First-principles data

Task: estimate the r²SCAN + T-matrix and Boltzmann transport result for Co on Ga's site in ZnInGaO4 in R3m (ordered model, neutral, 2 unpaired electrons, 1e20 defects/cm³) (remark: this method missed its lab check; leaves out scattering by the defect's spin or reorientation; the real, disordered material conducts heat much less well).
Answer: mean phonon-defect scattering rate at 0.5 THz (force-constant perturbation only) 0.0020 ns⁻¹, mean phonon-defect scattering rate at 1 THz (force-constant perturbation only) 0.027 ns⁻¹, mean phonon-defect scattering rate at 1.5 THz (force-constant perturbation only) 0.14 ns⁻¹ and mean phonon-defect scattering rate at 2 THz (force-constant perturbation only) 0.43 ns⁻¹

Q: What does PBEsol (partly with r²SCAN force constants) + T-matrix and Boltzmann transport give for Pt on Zn's site in wurtzite ZnO in P63mc (neutral, 2 unpaired electrons, Pt relaxed off the site, 1e20 defects/cm³) (remark: the same calculation in r2SCAN missed its lab check; leaves out scattering by the defect's spin or reorientation; the longest shear waves are probably too slow; sensitive to a small gap between the defect's levels)?
A: The mean phonon-defect scattering rate at 0.5 THz (force-constant perturbation only) is 0.33 ns⁻¹ and the mean phonon-defect scattering rate at 1 THz (force-constant perturbation only) is 11 ns⁻¹.